Calculated properties

| compound | case | functional | remark | atoms-in-molecules (AIM) charge of the reacting O atom at the transition state [e] | atoms-in-molecules (AIM) charge of the reacting Co atom at the transition state [e] |
|---|---|---|---|---|---|
| a-SiO₂ at 4.1 OH nm⁻² with surface-bound O-Co(C₅H₅)* from the CoCp2 + O-H* ligand-exchange step with cyclopentadiene elimination | reaction Co(C5H5)* + H2 → CoH(C5H5)* + H* (with that H on an atom that held the fragment), 1.45 nm² cell | r²SCAN+rVV10 | an unconfirmed saddle; one patch of a glass that a learned potential made; the precursor's own reaction is doubtful; the slab has a lower form | -1.45 | 0.74 |